Computed values

| Compound | Case | Theory | Remark | ¹⁷O quadrupolar coupling constant C_Q [MHz] | Quadrupolar asymmetry |
|---|---|---|---|---|---|
| amorphous InGaZnO_x (In/Ga/Zn molar ratio 10/1/1) | O atom (bonded to 3 In; 3.09 Å from the defect) at an O vacancy with one H 2.6 Å away (charge -1; as H on metal; the missing O was bonded to 3 In; the metals nearest to the vacant site are In at 1.9 Å, In at 2.2 Å, In at 2.3 Å, In at 2.9 Å and Zn at 3.2 Å) | r²SCAN | such values missed their lab check; a learned potential made the glass; it may ionize in a larger cell; metals trap two of the electrons, and in HSE06 such forms are almost never as stable as charge +1 | 2.24 | 0.50 |